Simulation summary

compound & system & method & largest Cl–Mo–O bond angle [deg] \\
\hline
gaseous MoCl4(OMe)⁻ & triplet, anion of: tetrachloro(methoxo)molybdenum & ωB97X-D3(BJ) & 118 \\